r2SCAN + Landauer transport predicts that the D022 Al3Ti(112) / 2.4 O atoms per nm² / D022 Al3Ti(112) junction (listed from the bottom up, close-packed rows parallel, the two leads aligned) (remark: this method missed its lab check on sharp joins of pure metals; an idealized interface; it has moments that may be an artifact) has a specific resistance of 1.09 fΩ m², a mean electron reflection probability of 35.9 % and a Landauer conductance per area of 0.3304 ×10¹⁵ S/m².

r2SCAN+rVV10 gives bare Al(111) a work function of 4.17 eV.

ωB97M-V//r2SCAN+rVV10 gives the ligand transfer F* + SiHCl(CH3)2 → Cl* + SiHF(CH3)2, which hands Cl to a top In atom (originally bonded to 3 O and 3 F) on fluorinated bixbyite In<sub>2</sub>O<sub>3</sub>(111) with 3.4 F/nm² (1.78 nm² supercell) (remark: not checked against measurements) an adsorption energy before reaction (negative if bound) of -0.53 eV, a reaction energy (from the separated reactants to the separated products) of -0.81 eV, a reaction energy (from the separated reactants to the adsorbed products, before desorption) of -1.47 eV and a desorption energy of the gaseous product of 0.66 eV.

HISS + transition-state theory with a kT/h prefactor gives O vacancy near the amorphous SiO<sub>2</sub>/amorphous InGaZnO<sub>4</sub> interface (model 2) (1.8 Å into the amorphous SiO2 from interface 1, total charge 0, reaction: Si-Si + H2 → Si-H + H-Si) (remark: one path at one site in one model; may include a change elsewhere in the stack; not checked against measurements) a log10 of the zero-point-corrected forward rate per second (at 125 °C) of -8.7, a log10 of the zero-point-corrected forward rate per second (at 400 °C) of 0.3, a log10 of the zero-point-corrected reverse rate per second (at 125 °C) of -33.9 and a log10 of the zero-point-corrected reverse rate per second (at 400 °C) of -14.5.

r2SCAN+rVV10 predicts that N<sub>2</sub> adsorbate on non-crystalline SiO<sub>2</sub> with an areal density of 4.1 Si-CH<sub>3</sub> groups per nm² (non-dissociative adsorption, θ = 0.69 nm⁻²) (remark: one small patch, and a learned potential made the glass) has a shortest nonbonded distance from adsorbate N to surface O of 3.16 Å and a largest change in N-N bond length on adsorption of 0.001 Å.

DFT-LDA predicts that ZrO<sub>2</sub>:C (3.12 cat%) in the monoclinic P21/c phase (stress-free, Zr<sub>31</sub>CO<sub>64</sub> SQS supercell, one configuration) (remark: not checked against measurements) has a mean optical permittivity of 5.19.

ωB97M-V//r2SCAN+rVV10 gives adsorbed N on the H-saturated Si(110) surface, one H per surface Si atom (areal density of adsorbates: 0.80 nm⁻²) (remark: not checked against measurements; at best metastable, as a reacted form is lower in r2SCAN+rVV10; a bond of the surface opens) an adsorption energy (negative if bound) of -3.82 eV and an adsorption energy (against half a free N2 molecule) of 1.19 eV.

GGA-PBEsol predicts that Cu vacancy in Cu2Al3 (P-3m1) (remark: the same calculation in r2SCAN missed its lab check on diffusion in compounds) has an effective formation energy (stoichiometric crystal at 300 °C) of 0.22 eV.